Computed values

HSE06 with independent particles predicts that MnNaF4 (P21/c, #14) has an Abbe value based on the HSE06 electronic structure of 34.4, an electronic dielectric constant ε∞ (HSE06, IPA) of 2.16 and an α_HSE06(193 nm) of 1.01 per μm.
hybrid DFT (HSE06) gives La3Si6N11 (P4bm) a calculated VBM–CBM gap of 4.3 eV.
hybrid DFT (HSE06) gives Zn2NI (Pnma, #62) a calculated VBM–CBM gap of 2.9 eV.
r2SCAN+rVV10 predicts that the (01-15) surface of Y4TeS2 (R-3m) has a surface energy of 0.9 J/m2.
hybrid DFT (HSE06) gives VCu3Te4 (P-43m, #215) a mean atomic volume of 27 A^3/atom.
DFT (r2SCAN) predicts that scheelite-type VHoO4 (remark: 4f moments left out) has a magnetization M of 0.0 Bohr magnetons per atom.
DFT (r2SCAN) gives Nb2Li4O5 (Cmmm, #65) a formation enthalpy of -2.2 eV atom⁻¹.
phonons at Γ and the response to a field (r2SCAN) predicts that ordered In0.75Ga0.25N (Cm, #8) has a static relative permittivity supplied to AMSET of 13.5 and a polar phonon effective energy ħω_eff of 73 meV.
DFT (r2SCAN) gives a (331) slab of W2Sc (Fd-3m, #227) a work function of 3.6 eV.
DFT (r2SCAN) predicts that CrSc3Mg2S8 (R-3m, #166) has a maximum local magnetic moment of 2.80 μ_B, a volume magnetization μ0M of 0.00 T and a min(E_non-FM) − EFM of -5 meV per magnetic atom.
DFT (r2SCAN) gives Ta4Li3O12 (P1, #1) (remark: without LO-TO splitting) a highest optical phonon frequency at Γ of 933 1/cm.
hybrid DFT (HSE06) gives V4MgO10 (P-1, #2) a Λ50 at 300 K (phonon BTE, HSE06) of 36.0 nm and a four-phonon scattering fraction for heat-carrying phonons at 300 K (BTE, HSE06) of 5.2 %.
Boltzmann equation in the hybrid HSE06 gives CaFeVP4O14 (P1, #1) a coherence (tunnelling) conductivity normalised to total κL at 300 K (HSE06 + BTE) of 10.12 % and a mean relative phonon linewidth at 300 K (HSE06) of 1.9 %.
DFT (r2SCAN) predicts that WZnBa2O6 (Fm-3m, #225) has a calculated VBM–CBM gap of 3.4 eV.
DFT (r2SCAN) gives Cd2CuHf (I4/mmm, #139) a formation enthalpy of -0.1 eV atom⁻¹.
Boltzmann equation in PBEsol gives InCdPS (R3m, #160) (temperature: 300) an average lattice thermal conductivity at 300 K from the Boltzmann transport equation (PBEsol) of 17.90 W m⁻¹ K⁻¹, a lowest directional κL at 300 K from the PBEsol phonon Boltzmann transport equation of 17.21 W m⁻¹ K⁻¹, a max/min anisotropy ratio of κ_lat at 300 K from Boltzmann transport calculations using the PBEsol functional of 1.06, a phonon ⟨Γ/ω⟩ at 300 K (PBEsol, BTE) of 0.64 % and a fraction of lattice thermal conductivity due to wave-like tunneling at 300 K from the Boltzmann transport equation with PBEsol of 0.32 %.